{"formula": "Al4P3As", "sg": "Pmm2", "xc": "HSE", "calculated largest spacing between adjacent energy levels near the Fermi level [eV]": 2.045, "calculated energy gap between occupied and unoccupied states [eV]": 2.045}